Calculated properties

compound & symmetry & functional & formation energy [eV atom⁻¹] & experimental value \\
\hline
Al1 O6 Rh1 Sr2 & #194 & r2SCAN & -2.4 & - \\
Bi2 Ni1 O6 & #60 & r2SCAN+U & -1.0 & - \\
disilicon tritelluride & #166 & vdW-DF-cx & 0.0 & Si2Te3 (P-31c): formation enthalpy = -18.6 kcal/mol (298 K) \\
Cs9AuO & Cmmm & r2SCAN & -0.3 & - \\
Pb1 Po3 Sn2 & #139 & r2SCAN+rVV10 & -0.2 & - \\
Ge1 Hg2 Se4 & #82 & r2SCAN+rVV10 & -0.3 & - \\
S3 Sc1 Si1 & #148 & r2SCAN+rVV10 & -1.4 & - \\
Li2Ge3B12 & P42/mmc & r2SCAN & 0.0 & - \\
Mo1 Ti4 Zr1 & #164 & r2SCAN & 0.1 & - \\
Al1 As1 Ge2 In2 Li2 & #36 & r2SCAN & -0.3 & - \\
HoIr3B2 & P6/mmm & r2SCAN & -0.8 & - \\
AgGe2Br5 & C2/m & r2SCAN+rVV10 & -0.5 & - \\
Co1 Zn1 & #20 & r2SCAN & 0.0 & - \\
ordered RuSe1.5S0.5 & #148 & r2SCAN+rVV10 & -0.6 & - \\
B2 Ba3 F1 Li1 Nb2 O11 & #38 & PBEsol & -2.9 & - \\
zinc orthophosphate & #146 & r2SCAN & -2.1 & Zn3(PO4)2 (phase not stated): formation enthalpy = -2892 kJ/mol (298 K) \\
Ag1 Ir1 Pd2 & #166 & r2SCAN & 0.1 & - \\
As3 B4 P1 & #215 & HSE06 & -0.2 & - \\
Hf1 Nb3 O6 & #148 & HSE06 & -2.8 & - \\
lutetium oxyselenide & #194 & r2SCAN+rVV10 & -3.4 & - \\
Ag2 Al1 Cu1 In2 Mg6 & #123 & r2SCAN & -0.1 & - \\
cuprous selenide & #2 & r2SCAN+rVV10 & -0.1 & Cu2Se (phase not stated): formation enthalpy = -59.4 kJ/mol (298 K) \\
Ba2 Hg3 S2 & #129 & r2SCAN & -1.3 & - \\
half-Heusler FeZrTe & - & HSEsol & -0.3 & - \\